Simulation summary

Formula	Case	Theory	Remark	E_B(O 1s) (adsorbate-free surface E_vac = 0, calibrated to one experimental line) [eV]	O 1s binding energy shift relative to the substrate peak [eV]
hydroxyl-covered α-Al2O3(0001) bearing 5.1 bridging and 5.1 terminal OH per nm²	surface O atom (bonded to Al, and to Si of the adsorbate; level with the adsorbate-free surface's top heavy atom) beside the adsorbed product of the step O-H* + SiMe3(NMe2) → O-SiMe3* + HNMe2, coverage 0.73 per nm²	HSE06 ΔSCF on r2SCAN+rVV10 geometries	its lab check passed, but had no case like this; the product may have lower forms	535.99	-0.50